According to r2SCAN+rVV10, neodymium-doped HfO2 in the polar Pca2_1 phase, Nd on 6.25% of cation sites with compensating V_O on 1.56% of O sites ((001) film at -2% biaxial strain, one quasi-random Hf30Nd2O63 cell, uniform polarization reversal with oxygen crossing the cation planes, through Pbcm) has a mean anion shift relative to the cation sublattice of 0.685 Å and an effective anion charge averaged over the switching path of -1.99 e.
At the detailed balance with unit sticking on rev-vdW-DF2 level, CO2(ads) on Ti5Si3(0001) with Si/Ti termination (remark: this method missed its lab check on binding energies; the program warned about an electronic state) shows a base-10 logarithm of the desorption rate constant in s⁻¹ at 200 °C of -7.4, a base-10 logarithm of the desorption rate constant in s⁻¹ at 300 °C of -3.3 and a base-10 logarithm of the desorption rate constant in s⁻¹ at 400 °C of -0.4.